Compound, Space group, Theory, Remark, net spin moment [Bohr magnetons per atom]
tetragonal Fe3Co4Ga, "P4/mmm, No. 123", DFT-r2SCAN, -, 1.9
orthorhombic YInSe3, "Pnma, No. 62", r²SCAN+rVV10, -, 0.0
tetragonal Cu2InAlTe4, "I-42m, No. 121", r²SCAN+rVV10, -, 0.0
orthorhombic MgCoZn, "Imma, No. 74", DFT-r2SCAN, the magnetic order is undecided, 0.4
YCo3Ni2, P6/mmm, DFT-r2SCAN, -, 1.0
MnReF6, R-3, r²SCAN+U, -, 0.2
rhombohedral Ti5CN4, "R-3m, No. 166", r²SCAN+rVV10, -, 0.0
orthorhombic Ta6W5Ru, "Immm, No. 71", DFT-r2SCAN, -, 0.0